According to GW (G₀W₀@r2SCAN), MgGa2SiN4 (space group I-42m) (+1.5% biaxial strain in the (001) plane) has a theoretical smallest direct gap of 4.535 eV.